Computed values

At the DD-PBE0 on HSE06 geometries level, the Sc-Zr pair (Sc_Al–Zr_Al) in AlN (aluminum nitride) (charge -1, spin 1, about Cs symmetry, nucleus: N with 2 Al at 1.80 Å, 1 Zr at 2.09 Å and 1 Sc at 2.12 Å, 2.09 Å from the atom with the most spin) (remark: the sign means little, as η is near 1) shows a ¹⁴N nuclear quadrupole coupling constant of -0.66 MHz.

At the r2SCAN on HSE06 geometries level, an Ag substitutional on Si (Ag_Si) in beta-silicon nitride (No. 176) (charge -2, spin 1/2, about Cs symmetry, nucleus: N with 3 Si at 1.72 to 1.75 Å, 4.58 Å from the atom with the most spin) shows a ¹⁴N nuclear quadrupole coupling constant of -2.14 MHz and a N↑ − N↓ in the atom's Voronoi cell of 0.033 electrons.

According to r2SCAN on HSE06 geometries, C on N's site next to Mg on B's site in BN (F-43m) (charge -1, spin 1/2, about C3v symmetry, nucleus: N with 4 B at 1.55 to 1.58 Å, 2.6 Å from the atom with the most spin, mean of 6 alike) (remark: the sign means little, as η is near 1) has a ¹⁴N nuclear quadrupole coupling constant of 0.19 MHz.

At the r2SCAN on HSE06 geometries level, the Al-Al pair (Al_Si–Al_Si) in sinoite (disilicon dinitride oxide) (charge +1, spin 3/2, about C1 symmetry, nucleus: N with 1 Si at 1.74 Å and 2 Al at 1.86 to 1.88 Å, with the most spin) shows a ¹⁴N nuclear quadrupole coupling constant of 5.02 MHz and a N↑ − N↓ in the atom's Voronoi cell of 0.813 electrons.

At the r2SCAN on HSE06 geometries level, the Sn-vacancy pair (Sn_Ga–V_Ga) in GaN (gallium nitride) (charge +1, spin 3/2, about Cs symmetry, nucleus: N with 3 Ga at 1.93 to 1.95 Å, 3.63 Å from the atom with the most spin) (remark: the ground state is unsure) shows a ¹⁴N nuclear quadrupole coupling constant of 3.82 MHz and a N↑ − N↓ in the atom's Voronoi cell of 0.808 electrons.